First-principles data

When Te substituting for S (site 3 of 3) in Cu2SiS3 (#43) (1 in 12) is calculated with r2SCAN, the substitutional energy is 1.16 eV. We ran GFN1-xTB (tight binding) on Al substituting for Ti in titanium selenide Ti3Se4 (#176) (1 in 12) and found that its mean density of states in a window of roughly ±0.4 eV centred on EF is 2.616 states/eV per atom. When Sc2Ni2Si (C2/c) is calculated with MACE-MPA-0 (machine-learned potential), the bulk modulus B0 is 111 GPa. We ran BEEF-vdW on Ru2Rh3Pt2 (C2/m) and found that its volume per atom is 14.6 Å³/atom. We ran PBEsol on the neutral As vacancy (site 2 of 5) in indium gallium aluminum arsenide InGaAl3As5 (#8) (30-atom cell) (remark: doubtful) and found that its net spin magnetic moment per cell is 0.333 Bohr magnetons and its largest on-site spin moment is 0.036 Bohr magnetons. We ran r²SCAN+rVV10+SOC on the (10-10) facet of Ru4Pt intermetallic (#194) (7.0 Å film) (remark: doubtful: it includes the strain energy of another functional's geometry) and found that its specific surface energy is 3.15 J/m². When Zr4V4RuNi3 intermetallic (#38) is calculated with HSE06, the mean density of states in a window of roughly ±0.4 eV centred on EF is 0.792 states/eV per atom. When the hafnium tantalum vanadium carbide HfTaVC2 (#160) is calculated with r2SCAN, the mean density of states in a window of roughly ±0.4 eV centred on EF is 0.437 states/eV per atom. We ran WC on the (11-20) facet of Y2CF2 (#164) (7.3 Å film) and found that its computed lowest direct bandgap is 1.569 eV. When a neutral O vacancy in Hg5O4Br2 (Ibam) (44-atom cell, from the pure elements) is calculated with r2SCAN (remark: doubtful: it includes the strain energy of another functional's geometry), the energy of formation is 1.01 eV. We ran HSE06 on the (110) facet of LaNiAu2 intermetallic (#63) (11.5 Å film) (remark: doubtful: it includes the strain energy of another functional's geometry) and found that its specific surface energy is 1.15 J/m². We ran HSEsol on N substituting for O (next to 2 Ir and 1 W) in iridium tungsten oxide IrWO5 (#38) (1 in 20) and found that its mean density of states in a window of roughly ±0.4 eV centred on EF is 0.179 states/eV per atom. When the (10-10) facet of magnesium yttrium platinum silicide Mg3Y3PtSi2 (#189) (12.4 Å film) is calculated with SCAN+rVV10, the work function φ is 2.98 eV. When Mn5Co3 intermetallic (#65) is calculated with r2SCAN, the mean density of states in a window of roughly ±0.4 eV centred on EF is 1.023 states/eV per atom, the spin polarisation in the vicinity of the Fermi level is -20.08 % and the largest on-site spin moment is 3.255 Bohr magnetons. When Hg substituting for Zn in silver zinc iodide Ag2ZnI4 (#31) (1 in 4) is calculated with GW (G0W0 from r²SCAN), the computed maximum bandgap in the neighbourhood of the Fermi energy is 3.258 eV and the computed E_gap (HOMO-LUMO) is 3.258 eV. When the (11-20) facet of lithium ruthenium oxide LiRuO3 (#167) (5.1 Å film) is calculated with r2SCAN, the work function φ is 5.51 eV. When Fe substituting for Mg in Mg2GeO4 (#227) (1 in 16) is calculated with r2SCAN, the substitutional energy is 3.51 eV. When the (11-20) surface of ScVB4 (P6/mmm) (7.6 Å film) is calculated with PBEsol, the specific surface energy is 3.61 J/m². We ran r²SCAN+rVV10 on neutral antisite Ni on the Mg sublattice (6-fold site) in magnesium nickel phosphide Mg3Ni4P4 (#12) (33-atom cell, from the pure elements) and found that its energy of formation is 1.22 eV. When Sr substituting for Ba in NaCl-type BaPo (1 in 16) is calculated with PBEsol, the substitutional energy is 0.22 eV. When the (101) facet of Fe4Zn3 intermetallic (#139) (8.6 Å film) is calculated with BEEF-vdW, the computed band gap is 0.00 eV. When the (110) facet of InGaAsSb (#17) (13.0 Å film) is calculated with HSE12+SOC, the computed lowest direct bandgap is 1.219 eV. We ran HSE12 on the (11-20) facet of potassium telluride KTe (#194) (5.6 Å film) and found that its ionisation energy is 3.95 eV. We ran SCAN+rVV10 on Zr substituting for Ta (site 2 of 2) in ordered Ta0.25Nb0.75P (#8) (1 in 4) (remark: doubtful: the average over energy may be far from the value at the Fermi level itself, and can even change the other way) and found that its mean density of states in a window of roughly ±0.4 eV centred on EF is 0.338 states/eV per atom.